First-principles data

Formula & Symmetry & Case & Method & Remark & Result \\
\hline
(01-14)-oriented trigonal AlGeP surface & No. 156 & - & r2SCAN & may be polar & surface energy per unit area 1.08 J/m2 \\
Tl2LaBr5 & Pnma & (101) surface & r2SCAN & - & surface energy per unit area 0.15 J/m2 \\
orthorhombic CaSeO₄ & No. 62 & - & diffusion Monte Carlo on cohesion (with LDA's fixed nodes, against r2SCAN) & - & ΔE_coh (DMC − DFT) -0.09 eV per atom \\
TiAl3-type TaPd₃ & - & - & r2SCAN & - & bulk modulus K 231 GPa \\
tetragonal Fe₇Ni₅ & No. 123 & - & r2SCAN & - & ΔEf -0.08 eV per atom \\
MgNiSnO4 & P4122 & (110) surface & r2SCAN & - & ionisation energy 5.00 eV \\
hexagonal Y₃AlN₂ & No. 194 & - & the RPA on formation and cohesion (on r2SCAN's orbitals) & - & atomisation energy per atom within the random phase approximation (RPA) 5.62 eV per atom; formation energy in the random phase approximation -1.35 eV per atom \\
monoclinic MnC₆O₂N₆H₈ & No. 12 & transition: Néel & HSE06 fit to orders & - & mean-field Néel temperature T_N from HSE06 energy mapping 3 K; Curie-Weiss temperature from HSE06 energy mapping -4 K; HSE06 spin-wave bandwidth from exchange constants fitted to magnetic orderings 0.000 meV; spin-wave velocity (HSE06, total-energy mapping) 0.4 km s⁻¹ \\
monoclinic Gd₂W₄O₁₅ & No. 14 & - & r2SCAN+U & - & volumetric mass density 6.24 g/cm3; formation energy with respect to competing phases 28 meV/atom \\
orthorhombic Fe₃Ir₁₃ & No. 38 & - & r2SCAN & - & volume per atom 13.9 Å3/atom \\
Ni6AlGe & P4/mmm & - & r2SCAN & - & largest atom-resolved magnetic moment 0.34 Bohr magnetons; Js 0.17 T; magnitude of the spin polarization at the Fermi level 73 %; energetic preference for ferromagnetism over the lowest-lying alternative ordering 13 meV per magnetic atom \\
Cs2V4O9 & I-42d & u: 7.8, double counting: following, bands: r2scan, kelvin: 600 & r2SCAN+DMFT at 600 K with U = 7.8 eV & - & magnetic-ion character at the poorer band edge in DMFT, set to 0 if gapless or if a wide band determines the gap 85 % \\
orthorhombic CaB₂C₆ & No. 42 & - & r2SCAN & - & Young's modulus of elasticity 219 GPa \\
Ca3Ni2 & C2/m & - & r2SCAN & - & calculated band gap 0.00 eV \\
Sr3Mg2Al9 & Immm & - & r2SCAN & - & total magnetic moment per atom 0.00 Bohr magnetons per atom \\
Sc2Au2Sn & P4/mbm & (210) surface & r2SCAN & - & surface energy per unit area 1.23 J/m2 \\
tetragonal Ti₅Mn₄Cu & No. 123 & - & r2SCAN & - & ΔEf -0.12 eV per atom \\
cubic Nb₃Ni₃C & No. 227 & - & r2SCAN & - & ΔEf -0.33 eV per atom \\
monoclinic Na₅AgO₄ & No. 12 & - & r2SCAN & - & bulk modulus K 57 GPa \\
(100)-oriented orthorhombic Ir₃Zn₂Si surface & No. 65 & - & r2SCAN & - & electron work function 5.08 eV \\
(112)-oriented orthorhombic Th₄NiGe₈ surface & No. 25 & NSP calculation & r2SCAN & - & surface energy per unit area 1.09 J/m2 \\
tetragonal CrGeO₄ & No. 109 & - & r2SCAN+U & - & largest atom-resolved magnetic moment 1.84 Bohr magnetons; Js 0.41 T; magnitude of the spin polarization at the Fermi level 100 %; energetic preference for ferromagnetism over the lowest-lying alternative ordering 30 meV per magnetic atom \\
ZrNiZn4 & Cmcm & - & r2SCAN & - & bulk modulus K 116 GPa \\
tetragonal CsNaSe & No. 129 & - & derived from the RPA on a second structure type (on r2SCAN's orbitals) & - & unsigned energy difference vs. the MgAgAs-type half-Heusler structure (RPA) 255 meV/atom \\
orthorhombic Al₅As₃S₃ & No. 25 & - & AFQMC on cohesion (with the RPA's size correction) & - & AFQMC cohesive energy 4.17 eV per atom; correlation share of E_coh 37 % \\
orthorhombic K₂CaI₄ & No. 55 & temperature: 800 & PET-MAD, by classical dynamics & - & linear thermal expansivity α averaged over 300–800 K in MD with a foundation potential 48.9 ×10⁻⁶ K⁻¹ \\
rhombohedral MnPd₄Al₃ & No. 166 & - & r2SCAN & - & shear modulus of elasticity 52 GPa; Young's modulus of elasticity 141 GPa \\
CsDy2Ag3Te5 & Cmcm & - & r2SCAN+rVV10 & - & volumetric mass density 6.97 g/cm3; formation energy with respect to competing phases -16 meV/atom \\
(0001)-oriented hexagonal ThCo₂H₆ surface & No. 191 & - & r2SCAN & - & surface energy per unit area 1.73 J/m2 \\
monoclinic Na₃YBr₆ & No. 14 & - & diffusion Monte Carlo on cohesion (with LDA's fixed nodes, against r2SCAN+rVV10) & - & ΔE_coh (DMC − DFT) 0.00 eV per atom \\
tetragonal NaGaS₂ & No. 122 & - & r2SCAN & - & calculated band gap 3.28 eV \\
(10-17)-oriented rhombohedral NaInSe₂ surface & No. 166 & - & r2SCAN & - & surface energy per unit area 0.35 J/m2 \\